Calculated properties

Calculations on a nanosheet of CdI2-type platinum dioxide (1L) with HSE06@PBE yield an ionization potential of 8.11 eV. Calculations on Ge substituting for P in Al2NP (R-3m) (1 in 7) with r²SCAN yield a lattice parameter a of 3.141 angstrom, a lattice parameter c of 16.74 angstrom, an avg. dopant–NN distance (6 neighbors) of 2.515 angstrom and a ΔV_atom/V_atom of 1.006 %. With PET-OMAD-S (machine-learned potential), we obtain for Li2CuVS4 (P-42m) a polycrystalline shear modulus in the Voigt-Reuss-Hill approximation of 7.34 GPa, a polycrystalline Young's modulus (Hill) of 19.31 GPa, a maximum phonon frequency at Γ (simulation cell) of 494.3 cm^-1, a Hill-averaged Poisson ratio of 0.316, a polycrystalline longitudinal elastic wave velocity vl of 3.435 km/s and a polycrystalline transverse sound velocity of 1.780 km/s. With GGA-PBEsol, we obtain for a (112̄0)-oriented Ga₅As₂Sb₃ surface (R3m) (thickness t = 8.4 Å) a surface formation energy of 0.54 J m-2. Calculations on a (100)-oriented MgSr₂B₂O₆ surface (C2/m) (thickness t = 8.0 Å) with MACE-MPA-0+D3(BJ) (machine-learned potential) yield a surface formation energy of 1.26 J m-2. With r²SCAN, we obtain for a neutral vacant Bi site (VBi) (next to 2 Se and 4 Te) in a sheet of Bi₂Sb₂SeTe₅ (calculated in a cell of 20 atoms) (remark: doubtful) a work function of 5.20 eV. With GGA-PBEsol, we obtain for In substituting for Ti in a sheet of HfZrTiSe6 (1 in 4) a lattice parameter a of 6.341 angstrom, a thickness t measured between outermost atomic centres of 3.283 angstrom, an avg. dopant–NN distance (6 neighbors) of 2.753 angstrom and a relative variation of the area per atom of 1.101 %. With LDA, we obtain for a neutral O vacancy in Cu2SO4 (Fddd) (28-atom cell, from the pure elements) (remark: doubtful: it includes the strain energy of another functional's geometry) an E_f of 2.98 eV.